| Compound | System | Method | Remark | E − EV of amorphous ZrO2 for the vertical +2 → +1 transition [eV] | Lattice relaxation energy following the vertical +2 → +1 transition [eV] | E − EV of amorphous ZrO2 for the vertical +1 → +2 transition [eV] | Lattice relaxation energy following the vertical +1 → +2 transition [eV] | Configuration-coordinate difference ΔQ between the +2 and +1 charge states [amu^½ Å] |
|---|---|---|---|---|---|---|---|---|
| near-interfacial V_O in an amorphous ZrO2/Al2O3 bilayer, both layers amorphous | at a depth of 0.6 Å in amorphous ZrO2 from interface 1, 3-fold coordinated by Zr | HSE06 hybrid DFT | one site in one model; not converged with the cell's size; a lower structure may be missing; this method missed its lab check; includes rebonding | 5.01 | 1.01 | 2.61 | 1.39 | 3.6 |